Within HSE06 hybrid DFT, Ga-site Li complexed with Ga-site Si in wurtzite gallium(III) nitride (charge +1, spin 1, about C1 symmetry, nucleus: Ga with 4 N at 1.92 to 1.95 Å, 1.95 Å from the atom with the most spin) (remark: the isotropic part lacks core polarization) is found to have a ⁶⁹Ga principal hyperfine coupling constant (smallest in magnitude) of -50.9 MHz, a ⁶⁹Ga principal hyperfine coupling constant (second largest in magnitude) of -52.8 MHz and a gallium-69 hyperfine parameter along the principal axis of strongest coupling of -53.3 MHz. Within HSE06 hybrid DFT, Ga-site Re in β-gallia (charge +2, spin 1, on the Ga site with 6 O at a mean 2.00 Å, about C1 symmetry, nucleus: Ga with 4 O at 1.81 to 1.92 Å, 3.41 Å from the atom with the most spin) (remark: the isotropic part lacks core polarization) is found to have a ⁶⁹Ga principal hyperfine coupling constant (smallest in magnitude) of 29.2 MHz, a ⁶⁹Ga principal hyperfine coupling constant (second largest in magnitude) of 29.4 MHz and a gallium-69 hyperfine parameter along the principal axis of strongest coupling of 35.7 MHz. Zr-site Ga complexed with Zr-site Ta in baddeleyite (zirconium oxide) (charge +1, spin 1/2, about C1 symmetry, nucleus: Ga with 6 O at 1.91 to 2.15 Å, part of the defect, 2.15 Å from the atom with the most spin) was studied in HSE06 hybrid DFT (remark: a lower, rearranged state exists; the isotropic part lacks core polarization), where its ⁶⁹Ga principal hyperfine coupling constant (smallest in magnitude) equals -42.1 MHz, its ⁶⁹Ga principal hyperfine coupling constant (second largest in magnitude) equals -42.8 MHz and its gallium-69 hyperfine parameter along the principal axis of strongest coupling equals -44.6 MHz. Within HSE06 hybrid DFT, a Ga-on-As antisite complexed with As-site N in cubic gallium(III) arsenide (charge 0, spin 1, about Cs symmetry, nucleus: Ga with 4 Ga at 2.44 to 2.59 Å, part of the defect and with the most spin) (remark: the ground state is unsure; the isotropic part lacks core polarization) is found to have a ⁶⁹Ga principal hyperfine coupling constant (smallest in magnitude) of -43.3 MHz, a ⁶⁹Ga principal hyperfine coupling constant (second largest in magnitude) of -46.4 MHz and a gallium-69 hyperfine parameter along the principal axis of strongest coupling of -169 MHz.